DFT results

1. NiAuF [Cmc21]: DFT-r2SCAN resistivity times mean free path along worst axis 111 ×10⁻¹⁶ Ω m²
2. La3Pd2ZnIn3 [P-62m]: DFT-r2SCAN electrons per atom (filled shells, Zn 3d) 9.9, band centre from the Fermi level (filled shells, Zn 3d) -7.56 eV, electrons per atom (filled shells, In 5s) 1.2, band centre from the Fermi level (filled shells, In 5s) -5.46 eV, electrons per atom (filled shells, In 5p) 2.3, band centre from the Fermi level (filled shells, In 5p) -2.12 eV
3. trigonal calcium carbonate (CaCO₃) [P321, #150]: DFT-r2SCAN shear modulus 27.5 GPa, Young's modulus 74.4 GPa, Poisson ratio 0.35, density 2.70 g/cm³, hydrostatic bulk modulus 80.3 GPa, universal anisotropy index 2.4; vs measured: CaCO3 (R-3c): Young's modulus 88.3 GPa (polycrystal, pressed powder compact, 8 um particles, extrapolated to zero porosity, beam bending), bulk modulus 74.7 GPa (adiabatic); CaCO3 (calcite, R-3c): shear modulus 32 GPa, Poisson's ratio 0.32; CaCO3 (hexagonal): density 2.71 g/cm³ (single crystal)
4. hexagonal Al₉NiCa [P6₃/mmc, #194]: DFT-r2SCAN resistivity times mean free path along worst axis 17.9 ×10⁻¹⁶ Ω m²
5. tetragonal IrCs₂BrCl₅ [I4mm, #107]: r²SCAN+rVV10 shifted to the HSE06 gap refractive index at long wavelengths 2.10, electronic permittivity 4.39, refractive index at 589 nm 1.97, birefringence at long wavelengths 0.207, birefringence at 589 nm 0.337, onset of direct absorption at 1 per μm 1.38 eV
6. Ca3AgIn2 [Cmmm]: DFT-r2SCAN calculated band gap 0.00 eV
7. tetragonal Ga₃Mg₂Sc [P4/mmm, #123]: DFT-r2SCAN interband ε2 (3 eV) 18, interband ε2 (5 eV) 3.3
8. cubic ReP₂H₈Br₆ [Fm3̄m, #225]: r²SCAN+rVV10 shifted to the HSE06 gap onset of direct absorption at 10 per μm 3.14 eV, direct absorption at 589 nm 0.00 per μm, efficiency of an ideal solar cell 0.5 μm thick by direct absorption 2.1 %
9. rhombohedral Sn₄BiGd₃O₁₄ [R3̄m, #166]: DFT-r2SCAN electron density of states mass 0.41 m_e, effective density of conduction states at 300 K 6.5e+18 per cm³, distance to the next conduction band of its spin 0.64 eV, distance to the conduction bottom of the other spin 0.03 eV, hole mass 2.5 m_e, hole density of states mass 4.3 m_e
10. monoclinic ReThCsN₄ [P2₁/m, #11]: r²SCAN + SOC valence spin splitting 0.00 meV, valence spin splitting coefficient α 0.00 eV Å, conduction spin splitting 0.00 meV, conduction spin splitting coefficient α 0.00 eV Å
11. orthorhombic OsIn₂Ba₃O₉ [Immm, #71]: DFT-r2SCAN resistivity times mean free path along worst axis 522 ×10⁻¹⁶ Ω m², spin polarisation of current 100 %
12. monoclinic In₂Ni₄La₂Ca [C2/m, #12]: DFT-r2SCAN plasma frequency 3.04 eV, rms Fermi velocity 3.26 ×10⁵ m/s, resistivity times mean free path 19.0 ×10⁻¹⁶ Ω m², lowest plasma frequency 2.34 eV, highest plasma frequency 3.82 eV, resistivity times mean free path along best axis 13.0 ×10⁻¹⁶ Ω m²
13. La2Ru2Zn2C [C2/m]: DFT-r2SCAN field gradient Vzz (C) -2.87 ×10²¹ V/m², field gradient's asymmetry (C) 0.33
14. tetragonal Zn₄Rh [I4/m, #87]: DFT-r2SCAN volume 13.6 Å³/atom
15. monoclinic Cd₂Ge₂AsP₃ [C2, #5]: DFT-HSE06 calculated least direct gap 1.35 eV, calculated band gap with spin-orbit coupling 1.33 eV
16. orthorhombic Co₆FeMn₅ [Cmmm, #65]: DFT-r2SCAN elastic constant (C11) 379 GPa, elastic constant (C12) 97.3 GPa, elastic constant (C13) 147 GPa, elastic constant (C22) 377 GPa, elastic constant (C23) 148 GPa, elastic constant (C33) 327 GPa
17. monoclinic FrCm₂F₈ [C2/m, #12]: DFT-r2SCAN net moment 13 μB per formula unit, magnetisation 0.84 T, spin polarisation at Fermi level 100 %
18. monoclinic Cu₂Pd₂Ta [C2/m, #12]: DFT-r2SCAN shear modulus 71.8 GPa, Young's modulus 193 GPa, Poisson ratio 0.34, density 12.4 g/cm³, hydrostatic bulk modulus 200 GPa, universal anisotropy index 1.3
19. monoclinic Ag₆S₂F [C2/m, #12]: DFT-r2SCAN permittivity at 633 nm (ε1) 8.6, permittivity at 633 nm (ε2) 6.9
20. Sr4NiRh2C5 [C2/m]: DFT-r2SCAN mean interband ε2 from 800 to 2500 nm 14
21. orthorhombic Al₅Ag₄Ca₂ [Fmmm, #69]: DFT-r2SCAN interband ε2 (0.5 eV) 84, interband ε2 (0.75 eV) 58, interband ε2 (1 eV) 35, interband ε2 (1.25 eV) 31, interband ε2 (1.5 eV) 27, interband ε2 (2 eV) 20
22. monoclinic Sn₂Ga₂Ca₃ [C2/m, #12]: DFT-r2SCAN reflectance (450 nm) 48 %, reflectance (550 nm) 50 %, reflectance (633 nm) 49 %, reflectance (650 nm) 50 %
23. orthorhombic Ni₄Ca₃As₄ [Pmmm, #47]: DFT-r2SCAN plasma frequency 2.57 eV, rms Fermi velocity 2.91 ×10⁵ m/s, resistivity times mean free path 26.6 ×10⁻¹⁶ Ω m², lowest plasma frequency 2.19 eV, highest plasma frequency 3.09 eV, resistivity times mean free path along best axis 18.1 ×10⁻¹⁶ Ω m²
24. tetragonal PuCa₂NaF₈ [I4/mmm, #139]: DFT-r2SCAN distance to the next valence band of its spin 0.26 eV
25. orthorhombic Rh₂FeScSb₂ [Pmn2₁, #31]: DFT-r2SCAN states at the Fermi level 0.32 per eV per atom
26. rhombohedral Zn₈CuHf₃ [R3m, #160]: DFT-r2SCAN net moment 0.15 μB/atom
27. MgSc2MoO6 [P1]: r²SCAN+U shear modulus 79.6 GPa, Young's modulus 207 GPa, Poisson ratio 0.30, density 4.49 g/cm³, hydrostatic bulk modulus 173 GPa, universal anisotropy index 0.12
28. tetragonal potassium hexafluororhenate(IV) (K₂ReF₆) [P4₂/mnm, #136]: r²SCAN shifted to the HSE06 gap refractive index at long wavelengths 1.43, electronic permittivity 2.05, refractive index at 589 nm 1.44, birefringence at long wavelengths 0.013, birefringence at 589 nm 0.014, Abbe number 72
29. orthorhombic Bi₂Mg₂La [Cmcm, #63]: r²SCAN+rVV10 wavelength (dip in reflectance) 690 nm, reflectance (dip in reflectance) 51 %
30. tetragonal Ba₂Cu₂CmNbO₈ [P4/mmm, #123]: DFT-r2SCAN energy above hull 0.0 meV/atom, cohesive energy 5.76 eV/atom, density 7.71 g/cm³, net moment 0.00 μB per formula unit, formation energy with spin-orbit coupling -2.553 eV/atom
31. tetragonal AlIn₄AgSe₈ [P4̄2m, #111]: r²SCAN+rVV10 shifted to the HSE06 gap refractive index at long wavelengths 2.60, electronic permittivity 6.76, refractive index at 589 nm 2.84, birefringence at long wavelengths 0.051, birefringence at 589 nm 0.176, onset of direct absorption at 1 per μm 1.52 eV
32. monoclinic PdCuKSe₅ [P2₁/m, #11]: DFT-r2SCAN energy above hull 0.0 meV/atom, cohesive energy 3.18 eV/atom, density 5.03 g/cm³